Computed values

- W(110)/HfO2(100)/W(110) heterostructure in short circuit with HfO2 in the P42/nmc phase, 8 cation planes thick, clamped to the polar phase's lattice, pseudocubic indices, fourfold axis in the plane along the polar phase's long axis, bcc W strained to fit the film, abrupt single-domain model: r²SCAN+rVV10 (remark: not checked against measurements) P_z(mid-film structure) − P_z(cubic fluorite) at zero field 0.1 μC/cm², D (mid-film) 0.0 μC/cm², perpendicular strain ε_⊥ at the centre of the film, measured from bulk with the same in-plane lattice 0.1 %
- polar tetragonal (P4mm) BaTiO3(001) slab between the (001) faces of two short-circuited aluminum electrodes, 17 cation planes thick, ending in TiO2, fcc Al strained to fit the film, abrupt single-domain model: r²SCAN+rVV10 (remark: not checked against measurements; carriers spilled into the film in r2SCAN+rVV10, so barriers and fields reflect a pinned band edge, not the interface) zero-field polarization P_z of the local structure in the middle of the film 29.7 μC/cm², D (mid-film) 29.7 μC/cm²